Calculated properties

Formula  Symmetry  Method  Remark  Compression modulus [GPa]  lab value
Cu7Pd  Pmmm, No. 47  MACE-MPA-0 (machine-learned potential)  -  137  -
ordered Ga0.75Al0.25Sb0.5As0.5  Pm, No. 6  GGA-PBEsol  -  60  -
InMo3Te3  P63/m, No. 176  PET-OMAD-S (machine-learned potential)  -  37  -
GaScAlYN4  Cm, No. 8  GGA-PBEsol  -  91  -
ordered AlP0.5As0.5  Pmn21, No. 31  DFT-LDA  -  81  -
VNb5N6  P-6, No. 174  MACE-MPA-0 (machine-learned potential)  -  266  -
CrCS  Pmn21, No. 31  SevenNet-l3i5 (machine-learned potential)  doubtful: it relaxed to a cell whose proportions differ from the given one's by over 8%  145  -
GaScO3  R32  MACE-MPA-0 (machine-learned potential)  -  177  -
W  Im-3m  GGA-PBEsol  -  325  bulk modulus 300 GPa (single crystal, from elastic constants)
Nb2Ta2C3N  Cmm2, No. 35  PET-OMAD-S (machine-learned potential)  -  275  -
Zn3STe2  P3m1  GGA-PBEsol  -  56  -
InGaAl10As12  Amm2  GFN1-xTB (tight binding)  -  66  -